First-principles data

Task: estimate the HSEsol result for the (001) face of Ag8In (#139) (8.3 Å film) (remark: doubtful: it includes the strain energy of another functional's geometry).
Answer: surface energy 1.05 J/m2

Task: estimate the HSE result for the (001) face of CaO2 (#71) (13.7 Å film).
Answer: surface energy 0.73 J/m2

Task: estimate the PET-OMat-S (machine-learned potential) result for the (111) face of L12 ZrAl3 (11.8 Å film).
Answer: surface energy 1.09 J/m2

Q: What does GGA-PBEsol give for the (110) face of Y2NiIn (#123) (7.2 Å film)?
A: The surface energy is 1.12 J/m2.

Task: estimate the PET-OMat-S (machine-learned potential) result for the (001) surface of NbIr2 (I41/amd) (6.0 Å film).
Answer: surface energy 2.82 J/m2

Q: What does CHGNet 0.3.0+D3(BJ) (machine-learned potential) give for the (010) surface of CdZn3Te4 (Cm) (6.5 Å film)?
A: The surface energy is 0.28 J/m2.

Task: estimate the GGA-PBEsol result for the (100) face of In2GaAsSb2 (#119) (6.6 Å film).
Answer: surface energy 0.53 J/m2

Task: estimate the r²SCAN result for the (110) face of TiTa2NbC4 (#123) (6.6 Å film).
Answer: surface energy 1.61 J/m2

Q: What does DFT-LDA give for the (100) face of RbKMgH4 (#107) (8.1 Å film) (remark: doubtful: it includes the strain energy of another functional's geometry)?
A: The surface energy is 0.46 J/m2.

Task: estimate the r²SCAN result for the (11-20) face of InAlNSb (#156) (5.8 Å film).
Answer: surface energy 0.40 J/m2

Q: What does GGA-PBEsol give for the (100) face of Be2SnGeP4 (#82) (10.5 Å film) (remark: doubtful: the cells may differ in a second way, such as a distortion that only some of them made, so their differences needn't come from the stated change)?
A: The surface energy is 1.06 J/m2.

Task: estimate the r2SCAN+rVV10 result for the (10-10) face of Sc2Ni3Si (#194) (4.3 Å film).
Answer: surface energy 2.11 J/m2

Q: What does GGA-PBEsol give for the (101) face of Hf4SnGe (#124) (6.3 Å film)?
A: The surface energy is 1.91 J/m2.

Q: What does rSCAN give for the (11-20) face of LaTlSeTe (#160) (4.5 Å film) (remark: doubtful: it includes the strain energy of another functional's geometry)?
A: The surface energy is 0.41 J/m2.

Task: estimate the DFT-LDA result for the (010) face of HfZr2N (#71) (6.6 Å film).
Answer: surface energy 2.13 J/m2

Task: estimate the PET-OMat-S (machine-learned potential) result for the (101) face of CaRuB (#129) (10.6 Å film).
Answer: surface energy 1.09 J/m2

Q: What does HSE give for the (001) surface of CdSe (P42/mnm) (8.6 Å film)?
A: The surface energy is 0.33 J/m2.

Task: estimate the r²SCAN result for the (001) face of Ti2NbAl9 (#71) (17.2 Å film).
Answer: surface energy 1.97 J/m2

Q: What does HSE give for the (001) face of MgRuO4 (#13) (7.6 Å film) (remark: doubtful: it includes the strain energy of another functional's geometry)?
A: The surface energy is 0.55 J/m2.

Task: estimate the r2SCAN+D4+SOC result for the (100) face of Sr2Au2Al (#43) (10.8 Å film) (remark: doubtful: it includes the strain energy of another functional's geometry).
Answer: surface energy 0.78 J/m2

Task: estimate the optPBE-vdW result for the (010) surface of K2CaSn2S4 (C2/m) (8.1 Å film) (remark: doubtful: it includes the strain energy of another functional's geometry).
Answer: surface energy 0.46 J/m2

Task: estimate the HSE result for the (001) face of BeP2 (#15) (11.2 Å film).
Answer: surface energy 1.49 J/m2

Task: estimate the MACE-MPA-0 (machine-learned potential) result for the (11-20) face of MgLaCuP2 (#156) (6.2 Å film).
Answer: surface energy 0.90 J/m2

Task: estimate the HSE result for the (001) face of CuMoO4-III (#2) (5.8 Å film) (remark: not the ground state).
Answer: surface energy 0.23 J/m2

Task: estimate the HSE result for the (010) face of CaLa2Ni4Ga2 (#12) (6.2 Å film) (remark: doubtful: it includes the strain energy of another functional's geometry).
Answer: surface energy 1.19 J/m2

Q: What does SCAN+rVV10 give for the (0001) face of Al (#166) (14.0 Å film) (remark: doubtful: it includes the strain energy of another functional's geometry)?
A: The surface energy is 0.95 J/m2.
In experiments on Al (Fm-3m), the mean surface energy is 1.08 J/m² (solid at melting point).

Q: What does GGA-PBEsol give for the (001) face of Ag4Cu3 (#139) (12.6 Å film)?
A: The surface energy is 1.12 J/m2.

Task: estimate the PET-OMat-S (machine-learned potential) result for the (111) face of vacancy-ordered double perovskite Cs2TeCl6 (18.1 Å film).
Answer: surface energy 0.04 J/m2

Task: estimate the PET-OMat-S (machine-learned potential) result for the (100) face of Ag2Al (#12) (4.9 Å film).
Answer: surface energy 0.84 J/m2

Task: estimate the HSE result for the (010) face of Sc5S6 (#12) (10.9 Å film) (remark: doubtful: it includes the strain energy of another functional's geometry).
Answer: surface energy 1.52 J/m2

Q: What does GGA-PBEsol give for the (110) face of TiTaFeCo (#216) (6.3 Å film)?
A: The surface energy is 2.35 J/m2.

Task: estimate the HSE result for the (110) face of Zr4PdAg (#123) (9.3 Å film) (remark: doubtful: it includes the strain energy of another functional's geometry).
Answer: surface energy 1.84 J/m2